Computed values

An As substitutional on Se (As(Se)) in antifluorite sodium selenide (1 in 8) was studied in rMGGAC, where its calculated largest E_g near the Fermi energy equals 2.302 eV and its calculated energy gap between occupied and unoccupied states equals 0.000 eV.
Within HSE12+SOC, Zn5Se2Te3 [Imm2] is found to have a calculated largest E_g near the Fermi energy of 2.018 eV and a calculated energy gap between occupied and unoccupied states of 2.018 eV.
The (110) surface of tetragonal Co4Ni [I4/m, no. 87] (7.7 Å film) was studied in MEAM (force field), where its E_surf equals 2.10 J/m2.
Within r2SCAN+SOC, tetragonal Y4Ag3Zn [P4/mmm, no. 123] is found to have a N(E) within ~0.4 eV of E_F of 0.717 states/eV per atom.
Within DFT-r2SCAN, rhombohedral Sr2YSbO6 [R-3, no. 148] is found to have a heat of formation of -2.94 eV per atom.
orthorhombic RuPd7Pt [Imm2, no. 44] was studied in vdW-DF2, where its calculated VBM–CBM gap equals 0.00 eV.
Within DFT-r2SCAN, orthorhombic Ba3CaTe2Se2 [Cmmm, no. 65] is found to have a cell volume per atom of 38.0 A^3/atom.
Within DFT (LDA), a Cl substitutional on S (Cl(S)) (site 3 of 4) in monoclinic TaSn3S8 [C2/m, no. 12] (1 in 24) is found to have a N(E) within ~0.4 eV of E_F of 0.224 states/eV per atom.
A two-dimensional crystal of TiNiSnS3 was studied in r2SCAN+rVV10, where its N(E) within ~0.4 eV of E_F equals 0.311 states/eV per atom.
Within DFT-PBEsol, a Sb substitutional on Pb (Sb(Pb)) (next to 5 S and 1 Se) in orthorhombic Pb4S3Se [Fmm2, no. 42] (1 in 16) is found to have a calculated energy gap between occupied and unoccupied states of 0.000 eV.
Within DFT (LDA), the (001) surface of orthorhombic Ti2Ga [Cmcm, no. 63] (9.1 Å film) is found to have a vacuum work function of 4.40 eV.
Within WC, the (100) surface of tetragonal La2Rh2Bi [P4/mbm, no. 127] (11.5 Å film) (remark: doubtful) is found to have a N(E) within ~0.2 eV of E_F of 0.664 states/eV per atom.
Within mBEEF, Ta substituting for Nb in Ti2NbAl3 [P-3m1] (1 in 6) is found to have a N(E) within ~0.4 eV of E_F of 0.639 states/eV per atom.
Within vdW-DF, the (100) surface of monoclinic In8Sn3 [C2/m, no. 12] (5.1 Å film) is found to have a calculated VBM–CBM gap of 0.00 eV.
Sc substituting for Ta in TaS2 [R-3m] (14.3% Sc) was studied in HSE06+D3(BJ) (remark: doubtful: the cells may differ in a second way, such as a distortion that only some of them made, so their differences needn't come from the stated change), where its N(E) within ~0.4 eV of E_F equals 0.231 states/eV per atom.
A neutral Pt-on-Co antisite (site 3 of 5) in Co5Pt7 [Cm] (36-atom cell) was studied in DFT-HSE06 (remark: doubtful: the cells may be in different spin or electronic states, so their differences needn't come from the stated change), where its N(E) within ~0.4 eV of E_F equals 0.364 states/eV per atom, its spin polarization P close to the Fermi level equals -13.46 %, its total spin moment m_s of the cell equals 36.84 μB and its largest local spin magnetic moment μ_spin equals 2.428 μB.
A neutral Se vacancy (site 1 of 3) in Mo3VSe3Te5 [P3m1] (36-atom cell) was studied in PBEsol+DMFT, where its maximum PM-phase persistent d-shell moment equals 1.289 μB and its largest instantaneous d-shell magnetic moment equals 2.199 μB.
tetragonal Sr4Cu4ScAl3N4 [I4mm, no. 107] was studied in r2SCAN+D3(BJ)-ATM+SOC (remark: doubtful: it includes the strain energy of another functional's geometry), where its heat of formation equals -0.60 eV per atom.
Within LDA+SOC, the (100) surface of tetragonal SrMnPdAs2 [I-4m2, no. 119] (4.2 Å film) (remark: doubtful: it includes the strain energy of another functional's geometry) is found to have an E_surf of 1.00 J/m2.
tetragonal UPAs [P4/nmm, no. 129] was studied in MACE-MPA-0 (machine-learned potential), where its cell volume per atom equals 19.6 A^3/atom.
Within DFT-PBEsol, orthorhombic AgCuIn4 [Fmmm, no. 69] is found to have a N(E) within ~0.4 eV of E_F of 0.353 states/eV per atom.
trigonal InAl5P4Sb2 [P3m1, no. 156] was studied in AM05, where its N(E) within ~0.4 eV of E_F equals 0.116 states/eV per atom.
Neutral antisite Sc on the Cu sublattice (Sc(Cu)) in cubic ScCuZnAl [F-43m, no. 216] (32-atom cell) was studied in DFT (LDA), where its N(E) within ~0.4 eV of E_F equals 0.426 states/eV per atom.
cubic Ni8N [Fm-3m, no. 225] was studied in DFT-PBEsol, where its N(E) within ~0.4 eV of E_F equals 1.515 states/eV per atom, its spin polarization P close to the Fermi level equals -32.86 % and its largest local spin magnetic moment μ_spin equals 0.629 μB.
Within DFT-HSE06, the (101) surface of tetragonal Ti5RhSb2 [I4/mcm, no. 140] (9.2 Å film) is found to have a N(E) within ~0.2 eV of E_F of 0.630 states/eV per atom.
Within rev-vdW-DF2, a two-dimensional crystal of 1T-hafnium disulphide [P-3m1, no. 164] (1 layer) is found to have a cleavage energy of 0.32 J/m2.
Within DFT-r2SCAN, K2Te5 [C2/m] is found to have a cell parameter a of 11.23 Å, a lattice parameter b of 9.069 Å and a unit-cell edge length c of 5.817 Å.
The (11-20) surface of trigonal Cr2SbTe6 [P-31m, no. 162] (10.5 Å film) was studied in PBEsol+DMFT (remark: not the ground state), where its maximum PM-phase persistent d-shell moment equals 3.053 μB and its largest instantaneous d-shell magnetic moment equals 3.368 μB.
A neutral Hf vacancy (V(Hf)) in tetragonal ScHfTaO6 [P42nm, no. 102] (36-atom cell, from the pure elements) was studied in DFT-r2SCAN, where its E_form equals 17.76 eV.
A neutral O vacancy (V(O)) (site 7 of 8) in triclinic MgFe2P2O8 [P1, no. 1] (26-atom cell) was studied in LDA+U, where its total spin moment m_s of the cell equals 16 μB and its largest local spin magnetic moment μ_spin equals 3.620 μB.
In2GaAlSe6 [C2/c] was studied in SevenNet-0+D3(BJ) (machine-learned potential), where its bulk elastic modulus equals 37 GPa.
Within DFT-r2SCAN, a Ti substitutional on Hf (Ti(Hf)) in cubic HfZrCr4 [F-43m, no. 216] (1 in 4) is found to have a substitution energy E_sub of 0.07 eV.